Calculated properties

RPBE on r2SCAN geometries predicts that an In substitutional on Zr in hexagonal zirconium boride ZrB2 in P6/mmm, no. 191 (remark: not checked against measurements; may not be converged with the cell's size) has a defect formation energy of dissolved In, chemical potentials fixed by bulk In and bulk Zr of 5.67 eV. r2SCAN predicts that substitutional Ca in cubic Mo in Im-3m, no. 229 (remark: not checked against measurements) has a heat of solution of Ca from bulk calcium of 2.82 eV. RPBE on r2SCAN geometries gives an Au interstitial defect in tetragonal tantalum nitride Ta4N3 in I4/mmm, no. 139 (defect rock salt, vacancies ordered) (remark: not checked against measurements) a heat of solution of Au from bulk gold of 5.89 eV. RPBE on r2SCAN geometries gives a Na substitutional on Al in cubic Os-Al compound OsAl in Pm-3m, no. 221 (chemical potentials bounded by the elemental phases or spontaneous vacancy formation, competing compounds not considered) (remark: not checked against measurements) a defect formation energy of dissolved Na, Os-rich chemical potentials, bulk Na reference of 4.00 eV and a defect formation energy of dissolved Na, Al-rich chemical potentials, bulk Na reference of 4.72 eV. PBEsol on r2SCAN geometries predicts that an additional ruthenium atom in the amorphous La2O3 matrix (q = +2, midgap Fermi level, mean over the most stable site in each supercell) (remark: not checked against measurements; a learned potential made the glass; the glass settled further in some cells; this method may prefer other sites) has an insertion energy relative to bulk Ru of 1.40 eV. DD-PBE0 on r2SCAN geometries gives an additional rhodium atom in the amorphous Na2Si2O5 matrix (q = +3, midgap Fermi level, mean over the most stable site in each supercell) (remark: not checked against measurements; a learned potential made the glass) a solution energy referenced to the isolated Rh atom of -1.07 eV. PBE0-D3(BJ) on r2SCAN+rVV10 geometries gives one NO molecule in porous organosilicate glass (SiCOH) with a CH3:Si ratio of 2:3 (Si27C18O45H54 model) (lowest-energy interstitial site of one cell, centre 2.9 Å from the nearest pristine host atom, shortest contact with the host O···H 2.90 Å) (remark: not checked against measurements; the glass is a bond-switching model; the search can miss sites where the gas takes an electron or reacts) a solution energy E_sol (gas-phase reference, negative = bound) of -0.20 eV. optB86b-vdW on r2SCAN geometries gives a Ca substitutional on Ta in trigonal tantalum nitride Ta2N in P-31m, no. 162 (chemical potentials bounded by the elemental phases or spontaneous vacancy formation, competing compounds not considered) (remark: not checked against measurements) a defect formation energy of dissolved Ca, Ta-rich chemical potentials, bulk Ca reference of 1.31 eV and a defect formation energy of dissolved Ca, N-rich chemical potentials, bulk Ca reference of -0.24 eV. r2SCAN gives an additional indium atom in the amorphous Y2O3 matrix (q = +3, midgap Fermi level, mean over the most stable site in each supercell) (remark: not checked against measurements; a learned potential made the glass) an insertion energy relative to bulk In of 0.41 eV and a solution energy referenced to the isolated In atom of -1.99 eV. PBEsol on rescaled r2SCAN geometries gives N bound to the Mo vacancy in cubic molybdenum silicide Mo3Si in Pm-3n, no. 223 (N coordinated by 1 Si and 3 Mo, vacancy formation energy included, N referenced to N2 gas and removed Mo to elemental Mo) (remark: not checked against measurements) a dissolution energy neglecting zero-point vibrations of 2.69 eV and a ΔE_sol (with r2SCAN ZPE correction) of 2.70 eV. r2SCAN gives a single Ir interstitial in bond-switching amorphous SiO2 of ordinary density (q = -1, midgap Fermi level, mean over the most stable site in each supercell) (remark: not checked against measurements; the glass is a bond-switching model) an insertion energy relative to bulk Ir of 5.71 eV and a solution energy referenced to the isolated Ir atom of -1.40 eV. RPBE on rescaled r2SCAN geometries gives B bound to the Si vacancy in hexagonal tantalum silicide TaSi2 in P6222, no. 180 (B with 7 Si and 5 Ta neighbors, incl. vacancy formation, μ_B from α-rhombohedral B, μ_Si from pure Si) (remark: not checked against measurements) a dissolution energy neglecting zero-point vibrations of 1.38 eV. RPBE on r2SCAN geometries gives a Re substitutional on Ru in tetragonal Ru-Al compound Ru2Al3 in I4/mmm, no. 139 (remark: not checked against measurements) a defect formation energy of dissolved Re, chemical potentials fixed by bulk Re and bulk Ru of 1.79 eV. r2SCAN predicts that a K substitutional on Ti in orthorhombic titanium silicide TiSi2 in Cmcm, no. 63 (remark: not checked against measurements) has a defect formation energy of dissolved K, chemical potentials fixed by bulk K and bulk Ti of 6.33 eV. DD-PBE0 on r2SCAN geometries predicts that an additional silver atom in the amorphous ZrSiO4 matrix (q = +2, midgap Fermi level, mean over the most stable site in each supercell) (remark: not checked against measurements; a learned potential made the glass) has a solution energy referenced to the isolated Ag atom of 0.13 eV. PBEsol on r2SCAN geometries gives an additional cobalt atom in the amorphous Zn2SiO4 matrix (q = +2, midgap Fermi level, mean over the most stable site in each supercell) (remark: not checked against measurements; a learned potential made the glass) an insertion energy relative to bulk Co of 0.40 eV and a solution energy referenced to the isolated Co atom of -5.42 eV. r2SCAN gives a Bi substitutional on Si in cubic nickel silicide NiSi2 in Fm-3m, no. 225 (chemical potentials bounded by the elemental phases or spontaneous vacancy formation, competing compounds not considered) (remark: not checked against measurements) a defect formation energy of dissolved Bi, Ni-rich chemical potentials, bulk Bi reference of 3.07 eV and a defect formation energy of dissolved Bi, Si-rich chemical potentials, bulk Bi reference of 3.23 eV. RPBE on r2SCAN geometries gives Mn on Ta's site in TiTaN2 in I41/amd (an ordered alloy) (remark: not checked against measurements) a defect formation energy of dissolved Mn, chemical potentials fixed by bulk Mn and bulk Ta of 1.16 eV. PBEsol on r2SCAN geometries predicts that a Na substitutional on Mo in orthorhombic molybdenum nitride MoN in Pnma, no. 62 (remark: not checked against measurements; the perfect host can distort, which makes this less sure) has a defect formation energy of dissolved Na, chemical potentials fixed by bulk Na and bulk Mo of 1.02 eV. RPBE gives a C interstitial defect in hexagonal Co in P63/mmc, no. 194 (FM order, most stable configuration, 6 Co around C, C from CH4 decomposition with H2 evolution) (remark: this method missed its lab check on heats of solution) a dissolution energy neglecting zero-point vibrations of 2.19 eV and a dissolution energy including zero-point vibrational energy of 1.66 eV. PBEsol on rescaled r2SCAN geometries gives Br bound to the Ni vacancy in cubic Ni-Al compound Ni3Al in Pm-3m, no. 221 (Br coordinated by 8 Ni and 4 Al, vacancy formation energy included, Br referenced to Br2 gas and removed Ni to elemental Ni) (remark: not checked against measurements; run without spin, though r2SCAN would give the crystal moments) a dissolution energy neglecting zero-point vibrations of 2.28 eV and a ΔE_sol (with r2SCAN ZPE correction) of 2.29 eV. PBEsol on r2SCAN geometries predicts that substitutional Li in cubic Nb in Im-3m, no. 229 (remark: not checked against measurements) has a heat of solution of Li from bulk lithium of 1.38 eV. RPBE on r2SCAN geometries gives an Au substitutional on Mo in cubic Mo-Al compound Mo3Al in Pm-3n, no. 223 (chemical potentials bounded by the elemental phases or spontaneous vacancy formation, competing compounds not considered) (remark: not checked against measurements) a defect formation energy of dissolved Au, Mo-rich chemical potentials, bulk Au reference of 1.73 eV and a defect formation energy of dissolved Au, Al-rich chemical potentials, bulk Au reference of 1.42 eV. DD-PBE0 on r2SCAN geometries gives an interstitial Y atom in organosilicate glass (SiCOH) with one methyl per three Si atoms (charge state q = 0, lowest-energy site per supercell, averaged over supercells) (remark: not checked against measurements; the glass is a bond-switching model) a solution energy referenced to the isolated Y atom of -3.15 eV.